With HSE12, we obtain for oxygen substituting for chlorine (6-fold site) in ordered TlCl0.6Br0.4 (C2/m, no. 12) (11.1% O) a net spin moment of the cell of 1 μB.
With BEEF-vdW, we obtain for a (110) slab of BaMg3La2 (P4/mmm, no. 123) (11.3 Å film) (remark: doubtful: it includes the strain energy of another functional's geometry) a surface energy of 0.69 J/m2.
Calculations on the (001) surface of AgGaOS (P21/c) (14.6 Å film) with HISS yield an ionization potential of 7.14 eV.
With r2SCAN+SOC, we obtain for a (001) slab of SrIrIn2 (Cmcm, no. 63) (16.1 Å film) a computed band gap of 0.00 eV.
With LDA+SOC, we obtain for the (100) surface of RbK2OsO4 (I-4m2) (6.3 Å film) a largest spin moment on one atom of 0.522 μB and a largest orbital moment on one atom, in size of 0.388 μB.
Calculations on a neutral W-on-Hf antisite in Hf2WGa2 (P4/mbm) (30-atom cell, from the pure elements) with optPBE-vdW (remark: doubtful: it includes the strain energy of another functional's geometry) yield a formation energy of 1.05 eV.
Calculations on TlTaF6 (Fm-3m) with DFT-r2SCAN yield a hole mass (harmonic mean over directions) of 1.019 m_e.
Calculations on a (110) slab of Ti4FeRh (P4/mmm, no. 123) (8.5 Å film) with HSE12+SOC yield a computed band gap of 0.00 eV.